Calculated properties

## Ca2MgCuSb4 [#115]
DFT (PBEsol) results
formation energy: -0.57 eV/atom

## Ti2MnB2 [P4/mbm]
DFT (r2SCAN) results
density: 5.54 g/cm³
cohesive energy: 5.74 eV/atom
states at Fermi level: 0.259 per eV per atom

## TaVAl6 [#123]
DFT (r2SCAN) results
net magnetic moment: 0.00 μB/atom

## BiSbO3 [#160]
hybrid DFT (HSE06) results
volume: 22.7 Å³/atom

## Mg2WTe2Cl4 [#156], gap: HSE06, wavelength: 589, thickness: 500
an independent-particle absorption spectrum with spin-orbit coupling (r²SCAN, with HSE06's shift) results
calculated height of the onset of absorption above the band gap with spin-orbit coupling: 0.02 eV
refractive index at 589 nm with spin-orbit coupling: 2.99
birefringence at 589 nm with spin-orbit coupling: 0.889

## ThAuSi [#187]
DFT (PBEsol) results
logarithmic mean energy of the phonons that couple: 7.8 meV
London penetration depth without defects: 83 nm
coherence length without defects: 22 nm
spread of the superconducting gap over the Fermi surface: 22 %
product of λ and the phonons' mean square energy: 187 meV²

## LiYI4 [P2/m]
r²SCAN+rVV10 results
density: 4.53 g/cm³
energy above competing phases: 10 meV/atom
cohesive energy: 3.49 eV/atom

## Ba2BiPaO6 [#14]
hybrid DFT (HSE06) results
formation energy: -2.81 eV/atom